Formula & Space group & System & Theory & Result \\
\hline
Sc4Bi2PSe & P4/mmm & - & LDA (VWN) & density of states within about 0.2 eV of the Fermi level 0.324 states/eV per atom \\
B2 NiMn & Pm$\bar{3}$m & ε_[001] = -1%, uniaxial & HSE06 & magnetic moment 2.50 μB per atom \\
YIr2Ge2 & P4/nmm & - & PBEsol & lowest optical phonon at the zone centre (negative if imaginary) 50.97 cm⁻¹ \\
BeZn$_3$S$_3$Se & P3m1 & - & PBEsol & hole mass (harmonic mean over directions) 0.441 m_e; shear modulus (Hill average) 36.97 GPa; Young's modulus (Hill average) 95.88 GPa; elastic constant C11 129.3 GPa; elastic constant C12 56.27 GPa \\